First-principles data

[HSE06 + SOC] AlP0.3125As0.6875–AlP0.6875As0.3125 heterointerface (substrate: In0.375Ga0.625P(001)): CBO (AlP0.6875As0.3125 − AlP0.3125As0.6875) = -0.181 eV, VBO (AlP0.3125As0.6875 − AlP0.6875As0.3125) = 0.138 eV, calculated band gap of AlP0.3125As0.6875 = 2.005 eV, calculated band gap of AlP0.6875As0.3125 = 1.961 eV
[HSE06 + SOC] In0.5Ga0.5As0.1875P0.8125/In0.5Ga0.5P on GaAs(110): CBO (In0.5Ga0.5P − In0.5Ga0.5As0.1875P0.8125) = 0.095 eV, VBO (In0.5Ga0.5As0.1875P0.8125 − In0.5Ga0.5P) = 0.146 eV, calculated band gap of In0.5Ga0.5As0.1875P0.8125 = 1.705 eV, calculated band gap of In0.5Ga0.5P = 1.945 eV
[HSE06 + SOC] In0.1875Al0.8125N/In0.0625Al0.125Ga0.8125N on GaN(0001): CBO (In0.0625Al0.125Ga0.8125N − In0.1875Al0.8125N) = -0.349 eV, calculated band gap of In0.1875Al0.8125N = 3.668 eV, calculated band gap of In0.0625Al0.125Ga0.8125N = 3.163 eV
[HSE06 + SOC] Ge–Zn0.125Mg0.875S0.875Se0.125 heterointerface (substrate: Ge(110)) (remark: this method failed a lab check: barrier for electrons): CBO (Zn0.125Mg0.875S0.875Se0.125 − Ge) = 0.364 eV
[HSE06 + SOC] Ge–Ge0.21875Si0.78125 heterointerface (substrate: Si0.25Ge0.75(001)): CBO (Ge0.21875Si0.78125 − Ge) = -0.549 eV, VBO (Ge − Ge0.21875Si0.78125) = 0.550 eV, calculated band gap of Ge = 0.704 eV, calculated band gap of Ge0.21875Si0.78125 = 0.705 eV
[HSE06 + SOC] GaAs0.375P0.625/AlP on GaP(001): CBO (AlP − GaAs0.375P0.625) = -0.602 eV, VBO (GaAs0.375P0.625 − AlP) = 0.916 eV, calculated band gap of GaAs0.375P0.625 = 1.890 eV, calculated band gap of AlP = 2.204 eV
[HSE06 + SOC] InP–In0.75Ga0.25As0.3125P0.6875 heterointerface (substrate: InP(001)): CBO (In0.75Ga0.25As0.3125P0.6875 − InP) = -0.099 eV, VBO (InP − In0.75Ga0.25As0.3125P0.6875) = -0.194 eV, calculated band gap of InP = 1.384 eV, calculated band gap of In0.75Ga0.25As0.3125P0.6875 = 1.091 eV
[HSE06 + SOC] AlAs0.9375P0.0625/GaAs0.9375P0.0625 on GaAs(001): CBO (GaAs0.9375P0.0625 − AlAs0.9375P0.0625) = -0.036 eV, VBO (AlAs0.9375P0.0625 − GaAs0.9375P0.0625) = -0.597 eV, calculated band gap of AlAs0.9375P0.0625 = 1.987 eV, calculated band gap of GaAs0.9375P0.0625 = 1.354 eV
[HSE06 + SOC] CdTe0.4375S0.5625–CdTe0.1875Se0.8125 heterointerface (substrate: GaSb(110)): CBO (CdTe0.1875Se0.8125 − CdTe0.4375S0.5625) = -0.143 eV, VBO (CdTe0.4375S0.5625 − CdTe0.1875Se0.8125) = 0.028 eV, calculated band gap of CdTe0.4375S0.5625 = 1.317 eV, calculated band gap of CdTe0.1875Se0.8125 = 1.202 eV
[HSE06 + SOC] Ga0.6875In0.3125P–GaP0.3125As0.6875 heterointerface (substrate: GaAs(001)): CBO (GaP0.3125As0.6875 − Ga0.6875In0.3125P) = -0.099 eV, VBO (Ga0.6875In0.3125P − GaP0.3125As0.6875) = -0.311 eV, calculated band gap of Ga0.6875In0.3125P = 1.960 eV, calculated band gap of GaP0.3125As0.6875 = 1.550 eV
[HSE06 + SOC] Al0.875Ga0.125N/AlN on Al0.375Ga0.625N(0001): CBO (AlN − Al0.875Ga0.125N) = 0.258 eV, calculated band gap of Al0.875Ga0.125N = 4.996 eV, calculated band gap of AlN = 5.286 eV
[HSE06 + SOC] Hg0.0625Mg0.9375Te/In0.8125Al0.1875Sb on CdS0.1875Te0.8125(110) (remark: this method failed a lab check: barrier for electrons): CBO (In0.8125Al0.1875Sb − Hg0.0625Mg0.9375Te) = -0.948 eV